Calculations on a (001) slab of AuO2 (gold dioxide) (ca. 7 Å thick, outermost gold exchanged for silver) with revPBE yield a work function φ of 6.29 eV.

Calculations on the (001) surface of orthorhombic Al2 Cu1 (Immm, no. 71) (thickness t = 4.1 Å) with DFT-PBEsol yield a work function φ of 4.45 eV.

With DFT-PBEsol, we obtain for the (10-10) surface of ScHf2C3 (P-3m1) (11.3 Å film) a work function φ of 3.97 eV.

With r²SCAN+SOC, we obtain for a (11-20) slab of C2 Si1 Ta1 (ca. 10 Å thick, in the ordered crystal's own setting, outermost Ta sites occupied by Zr) a work function φ of 2.92 eV.

With DFT-PBEsol, we obtain for a (110) slab of InTe (indium monotelluride) (≈11-Å-thick layer) a work function φ of 4.34 eV.

Measurements on VSi2 (P6222) find a work function of 3.2 eV (298 K). Calculations on the (001) surface of orthorhombic VSi2 (vanadium disilicide) (Fddd, no. 70) (thickness t = 12.5 Å) with DFT (LDA) yield a work function φ of 4.43 eV.

Calculations on the (100) surface of orthorhombic Cu3 Sn1 (Pmmn, no. 59) (thickness t = 6.5 Å) with DFT (LDA) yield a work function φ of 4.77 eV.

Calculations on the (001) surface of tetragonal Mo3 W4 (I4/mmm, no. 139) (thickness t = 11.0 Å) with r²SCAN+SOC yield a work function φ of 4.10 eV.

With DFT-PBE, we obtain for a (100) slab of RuO2 (ruthenium dioxide) (≈11-Å-thick layer) a work function φ of 5.72 eV.

With hybrid DFT (HSE06), we obtain for the (001) surface of FeSi-type ruthenium monosilicide (thickness t = 9.4 Å) a work function φ of 4.82 eV.

Calculations on the (010) surface of HfTiSi4 (Amm2) (3.6 Å film) with optB88-vdW yield a work function φ of 4.48 eV.

Experimentally, NiSi (Pnma) has a work function of 4.84 eV. With DFT-PBE, we obtain for the (001) surface of B20 nickel monosilicide (P213, no. 198) (thickness t = 6.8 Å) a work function φ of 4.61 eV.